Computed values

formula & symmetry & case & method & remark & result \\
\hline
reaction AlH3(N(CH3)3)* → AlH3* + N(CH3)3* on Al-terminated Al3Ti(110) precovered with 7.1 CH3 per nm² & - & surface cell area 1.4 nm² & rev-vdW-DF2 & this method missed its lab check on clean surfaces' barriers; the layer has a lower arrangement that the search missed; the search may have missed a lower arrangement of the layer; the layer is metastable & transition-state level on the energy profile, with the gas-phase reactant as zero -0.63 eV; transition-state energy relative to that on the clean surface, both referenced to the gas phase 0.26 eV \\
3C-carborundum & F-43m, No. 216 & I dopant on a C site, defect charge +1, carrier-phonon scattering not included & r²SCAN + T-matrix and Boltzmann transport & this method missed its lab check on dopants that give free carriers; the defect's scattering is probably a little low; may not be converged in the phonon mesh & critical defect concentration for a 10% drop in κ_L at 300 K 2.7e+18 cm^-3; critical defect concentration for a 50% drop in κ_L at 300 K 4.5e+19 cm^-3 \\
first-order saddle point on the gas-phase protolysis pathway from W(CH3)6 + HI to W(CH3)5I + CH4 & - & S = 0 pathway & ωB97X-D3(BJ) & - & imag. freq. (abs. value) 125 cm^-1; q_Hirshfeld (first reactant fragment) -0.07 e \\
Si32P4O74 supercell representing PSG with Si/P = 8 & - & reaction P=O + HCl → P(Cl)-OH of one molecule with one P=O bond, for one 1.45 Å bond taken as typical, with the attacked P fourfold coordinated by O at 1.45, 1.57, 1.58 and 1.58 Å and the doubly bonded O 1-fold coordinated by P & rev-vdW-DF2 on r²SCAN+rVV10 geometries & not checked against measurements; the glass is a bond-switching model & relative energy ΔE of the reactant complex (free gas + empty glass = 0) -0.13 eV \\
gas-phase dissociative electron attachment e⁻ + Zr(tBu)(OMe)3 → Zr(tBu)(OMe)2⁻ + OCH3 & - & - & PBE0-D3(BJ)//ωB97X-D3(BJ) & not checked against measurements & E_th (thermochemical, 0 K) 4.70 eV \\
C & Fd-3m & Zn on C's site, charge 0, spin 1, about C2v symmetry, nucleus: C with 4 C at 1.53 to 1.55 Å, 4.53 Å from the atom with the most spin, mean of 4 alike & r²SCAN on HSE06 geometries & - & Voronoi atomic spin population ρ 0.017 electrons \\
hydroxylated α-cristobalite SiO2(101) (single silanols, 4.9 OH/nm²) & - & band of the bend of OH bonded to Al (mixed with the symmetric Al-O stretch of OH bonded to Al; skeletal bend at Al bonded to four O; the higher in wavenumber of 2 such; one mode per cell) at the reacting site before the step Al-O-H* + HfCl4 → Al-O-HfCl3* + HCl (earlier: AlMe3 monomer binds at O-H and loses Me as CH4, then H2O replaces the grafted group's Me with OH, releasing CH4 (twice)), cell area 1.6 nm² & r²SCAN+rVV10 & such values missed their lab check in r2SCAN+rVV10; less sure, as it couples to atoms that were held & wave number (harmonic) 797 cm^-1; vibrational wavenumber in the harmonic approximation with hydrogen exchanged for deuterium 769 cm^-1 \\
Mo(110), with half a layer of O in threefold hollows (2×1), then modified (added F: 7.2 per nm²) & - & recoil ejection of F from the surface, F atom 0.02 Å below the topmost atom, with 3 F-Mo bonds to the surface, 5.287 eV recoil along the outward surface normal, 1.12 nm² cell, 0 K, single trajectory & r²SCAN molecular dynamics & - & change in potential energy ΔU at t = 7.6 fs 1.02 eV; change in potential energy ΔU at t = 16.56 fs 2.46 eV; change in potential energy ΔU at t = 25.85 fs 3.37 eV; change in potential energy ΔU at t = 39.94 fs 3.95 eV; change in potential energy ΔU at t = 56.84 fs 4.20 eV \\
Cu2Al3 & P-3m1 & Cl at a vacancy of Cu near Cu on Al's site, replacing one 1a Al atom & RPBE + defect scattering theory & not checked against measurements & direction-averaged residual resistivity per atomic percent in the dilute limit 28.2 μΩ cm per at.% \\
reaction CH3C(CH2)CH2* → tmm* + H* on Al/Cu-terminated η2-CuAl(001) (axes b < c < a) & - & tmm: trimethylenemethane & r²SCAN+rVV10//rev-vdW-DF2 & the same calculation in rev-vdW-DF2 missed its lab check; the barrier may be too low, as DFT didn't follow the whole path & E_a from the adsorbed reactant 0.97 eV \\
clean Ta(110) & - & ordered monolayer of the thiol C18H38S (R-SH → RS* + ½ H2, R = octadecyl), 5.21 molecules per square nanometre, with 2 in the computational cell & optB88-vdW on rev-vdW-DF2 geometries & not checked against measurements & ΔE_rxn per molecule (vs uncoated surface + gas, negative if favourable) -4.59 eV \\
vapor-phase conversion of Ru(CH2CHCHCH2)(CO)2 into RuH(CH2CHCHCH2)(SiHCl2)(CO)2 via SiH2Cl2 oxidative addition & - & - & ωB97X-D3(BJ) & a species has a lower, rearranged form; the bond is only partly broken in the product & Si–H distance in the product (broken bond) 1.96 Å; Mayer's bond order for the ruptured silicon-hydrogen bond in the reaction product 0.28; product Mayer bond order for the newly created Ru–H bond 0.62 \\